Calculated properties

We ran PBEsol on r2SCAN+rVV10 geometries on a free-standing Hf0.5Zr0.5O2 slab (parent phase: polar orthorhombic Pca21, orientation: (111), cation layers: 6) (polar axis c, Hf and Zr in alternate planes, with 1 × (OH⁻ added on the positive face and H⁺ added on the negative face), doped with 1 Si for Hf per 45 Å² cell, dopants in the outermost cation layer at the polarization's positive face) (remark: not checked against measurements; sensitive to the arrangement of H) and found that its vacuum-level offset of the doped film minus that of the undoped film (positively polarized surface relative to negatively polarized surface) is -0.27 eV.
We ran PW6B95-D3(BJ)//ωB97X-D3(BJ) on the homogeneous gas-phase protolytic reaction between WCl4I and HI producing WCl3I2 and HCl (remark: the same calculation in ωB97M-V missed its lab check on transition metals' reaction enthalpies; strong spin-orbit coupling is left out) and found that its enthalpy change from reactants to products at 298 K is -1.8 kJ/mol.
We ran r2SCAN+rVV10//rev-vdW-DF2 on CC(O)CC(O)O on the (100) surface of iridium (remark: the same calculation in rev-vdW-DF2 missed its lab check) and found that its formation energy relative to CH4(g), H2O(g) and H2(g) is 6.24 eV.
When H3PO4-induced rupture of the Si-O linkage in the Si(CH2NH2)(OH)2-OSiH3 cluster (a model of a low-k film or a silane monolayer) in aqueous solution (3 additional explicit water molecules, 1 M etchant, associative mechanism) is calculated with LC-ωPBE-D3(BJ)/SMD//B3LYP-D4 (remark: this method missed its lab check), the Gibbs free energy of the reactant complex relative to the separated reactants at 25 °C is -40.1 kJ/mol, the ΔG of TS1 for Si-O bond formation at 25 °C with respect to the separate reactants is -12.5 kJ/mol, the ΔG_IM relative to the sum of the isolated reactants (adduct intermediate, T = 25 °C) is -22.8 kJ/mol, the Gibbs energy of the Si–O cleavage/H-transfer transition state TS2 at 25 °C relative to the reactants at infinite separation is 3.4 kJ/mol and the Gibbs free energy of the product complex relative to the separated reactants at 25 °C is -35.9 kJ/mol.
When amorphous indium gallium zinc oxide with an atomic ratio of In:Ga:Zn = 5:1:3 (no defects) is calculated with HSE06 on r2SCAN geometries (remark: such values missed their lab check, which had only other elements; a learned potential made the glass), the mean absolute ¹¹⁵In quadrupolar coupling constant C_Q averaged over 6 quenched samples is 208 MHz, the lowest per-sample mean magnitude of the ¹¹⁵In nuclear quadrupole coupling constant C_Q across 6 quenched samples is 187 MHz, the upper end of the range of mean ¹¹⁵In C_Q magnitudes across 6 quenched samples is 218 MHz and the 1σ of the mean absolute ¹¹⁵In C_Q over 6 quenched samples is 11 MHz.
When an O atom (bonded to H and C, and to In of the surface; donating an H bond to O) of intact adsorbed hexafluoroacetylacetone (enol) on bare bixbyite In2O3(111) (coverage 0.56 per nm²) is calculated with PBEsol ΔSCF on r2SCAN+rVV10 geometries (remark: its lab check passed, but had no case like this), the binding energy E_b of the oxygen 1s level with respect to the vacuum level of the surface without adsorbates (calibrated to one measured line) is 537.99 eV and the O 1s binding energy shift relative to the substrate peak is 2.89 eV.
We ran r²SCAN on an O atom (bonded to 2 In and 1 Ga; 2.47 Å from the defect) at an O vacancy (charge +2; the missing O was bonded to 2 In and 1 Ga; nearest metals In at 2.2 Å, In at 2.3 Å, Ga at 2.8 Å, Ga at 3.3 Å and Ga at 3.5 Å) in amorphous In-Ga oxide (In:Ga = 1:2) (remark: not checked against measurements; a learned potential made the glass; includes a lasting rearrangement of the glass; without the cell's charged background, about 0.2 eV higher per unit of positive charge; with the core hole its sign may differ) and found that its initial-state O 1s core-level shift (CLS) from the mean O binding energy in the defect-free film is 0.41 eV and its initial-state ΔBE(O 1s) vs. the same atom without the defect is 0.92 eV.
When the etch step (*O)SiCl3 + HCl(g) + H2O(g) → *OH + H2O(g) + SiCl4(g) (HCl breaking the last Si-O back bond, with H2O as the proton's relay; once the site has reacted with 2 HCl) on α-cristobalite SiO2(101) with a surface chlorine density of 4.9 nm⁻² (1.63 nm² surface cell) is calculated with HSE06-D3(BJ)//r2SCAN+rVV10 with a ωB97M-V cluster correction (remark: r2SCAN+rVV10 missed its lab check on barriers), the barrier height ΔE‡ above the adsorbed pre-reaction complex is 1.64 eV, the relative TS energy (separated reactants = 0) is 1.05 eV, the E_a,rev (from adsorbed products) is 1.66 eV and the ΔE_overall (maximum of later-state minus earlier-state energy, incl. desorption) is 1.64 eV.